[PBEsol on HSE06 geometries] zinc blende GaAs (space group F-43m, cubic), vacancy–H defect pair (V_Ga–H_i), charge -1, spin 1/2, about Cs symmetry, nucleus: As with 4 Ga at 2.45 to 2.47 Å, 4.14 Å from the atom with the most spin, mean of 2 alike (remark: probably depends on the cell's size; rough, as it's sensitive to the k-mesh): ⁷⁵As nuclear quadrupole coupling constant = -5.11 MHz
[r2SCAN on HSE06 geometries] low quartz (SiO2), As–C defect pair (As_Si–C_O), charge 0, spin 1/2, about C1 symmetry, nucleus: As with 2 O at 1.79 to 1.80 Å and 1 C at 1.89 Å, part of the defect, 1.89 Å from the atom with the most spin: ⁷⁵As nuclear quadrupole coupling constant = -293 MHz, local spin population from Voronoi analysis = 0.018 electrons
[r2SCAN on HSE06 geometries] diamond cubic Si (space group Fd-3m, cubic), As–vacancy defect pair (As_Si–V_Si), charge 0, spin 1/2, about Cs symmetry, nucleus: As with 3 Si at 2.40 to 2.41 Å, part of the defect, 3.75 Å from the atom with the most spin: ⁷⁵As nuclear quadrupole coupling constant = -89.5 MHz, local spin population from Voronoi analysis = 0.011 electrons
[DD-PBE0 on HSE06 geometries] wurtzite AlN (space group P6_3mc, hexagonal), As incorporated on the N sublattice (As_N), charge +1, spin 1/2, about C3v symmetry, nucleus: As with 4 Al at 2.27 to 2.47 Å, part of the defect and with the most spin: ⁷⁵As nuclear quadrupole coupling constant = 310 MHz, local spin population from Voronoi analysis = 0.496 electrons
[DD-PBE0 on HSE06 geometries] α-Al2O3 (space group R-3c), As on Al's site, charge +1, spin 1/2, about C3 symmetry, nucleus: As with 6 O at 1.93 to 2.00 Å, part of the defect and with the most spin (remark: this charge is never the stable one): ⁷⁵As nuclear quadrupole coupling constant = 8.84 MHz, local spin population from Voronoi analysis = 0.281 electrons
[PBEsol on HSE06 geometries] 4H-SiC (space group P6_3mc, hexagonal), As–vacancy defect pair (As_Si–V_Si), 4H polytype, charge -2, spin 1/2, on the quasi-cubic site of Si and the quasi-cubic site of Si, about C1 symmetry, nucleus: As with 4 C at 1.81 to 1.96 Å, part of the defect, 4.87 Å from the atom with the most spin: ⁷⁵As nuclear quadrupole coupling constant = -79.1 MHz, local spin population from Voronoi analysis = 0.002 electrons
[r2SCAN on HSE06 geometries] β-Si3N4, As incorporated on the N sublattice (As_N), charge +1, spin 1/2, on the N site with 3 Si at a mean 1.73 Å, about C3h symmetry, nucleus: As with 3 Si at 2.18 Å, part of the defect and with the most spin (remark: this charge is never the stable one): ⁷⁵As nuclear quadrupole coupling constant = 173 MHz, local spin population from Voronoi analysis = 0.599 electrons